DFT results

| compound | symmetry | system | functional | longest distance from Al to its first shell of neighbours [Å] | strain normal to the (001) plane [%] |
|---|---|---|---|---|---|
| In2GaAlSb4 | Cm | +3% biaxial strain in the (001) plane | GGA-PBE | 2.767 | -2.354 |